{"formula": "α-cristobalite SiO2(101) with 4.9 single silanols per nm²", "case": "band of the O-H stretch of hydrogen-bonded OH bonded to Hf and Si (one mode per cell) at the reacting site before the step O-HfCl3* + H2O → O-HfCl2(OH)* + HCl (earlier: HfCl4 binds at O-H and loses Cl as HCl), 1.6 nm² cell", "xc": "rev-vdW-DF2", "remark": "not checked against measurements", "integrated IR absorption intensity per cell, polarised along the surface normal [km/mol]": 0.7}
{"formula": "otherwise H-covered Si(110)", "case": "band of the wag of SiH2 bonded to Cl and Ge (one mode per cell) at the reacting site before the step SiH2Cl* → SiH* + HCl(g) (at two bonded surface atoms (Ge-SiH2Cl and Ge-H)), 1.3 nm² cell", "xc": "r2SCAN+rVV10", "remark": "not checked against measurements; this method's intensities are noisy on Si and Ge, and weak ones by twofold or more", "integrated IR absorption intensity per cell, polarised along the surface normal [km/mol]": 120}
{"formula": "β-Si3N4(0001) with surface densities of 6.0 nm⁻² for NH2 and 6.0 nm⁻² for NH", "case": "band of the Si-N stretch of NH2 bonded to Si (mixed with the motion of the slab's own bonds; one mode per cell) at the reacting site after the step N-H* + HfCp(NMe2)3 → N-Hf(C5H5)(NMe2)2* + HNMe2, 1.5 nm² surface cell", "xc": "DFT-PBEsol", "remark": "not checked against measurements; the product may have lower forms; rough, from few k-points", "total in-plane IR intensity per cell (both components added) [km/mol]": 130}